Al2B5 (space group P6/m)
functional: r2SCAN
net magnetic moment μ: 0.00 Bohr magnetons per atom